Computed values

With HISS, we obtain for gallium on the hafnium site near the interface of a-HfO2 on a-InGaZnO4 (z = 2.0 Å into a-HfO2 (z = 0 at interface 2), bonding neighbors: 6 O) (remark: one site in one model; a metastable level in HSE06; the same calculation in HSE06 missed its lab check) a transition level above valence band of amorphous InGaZnO4 (0/-1) of 1.37 eV.